First-principles data

compound & space group & functional & remark & speed of sound (shear waves, polycrystal) [km s⁻¹] & θD from elastic constants [K] \\
\hline
Cr7Ga & I4/mmm & GGA-PBEsol & doubtful & 3.833 & 554.1 \\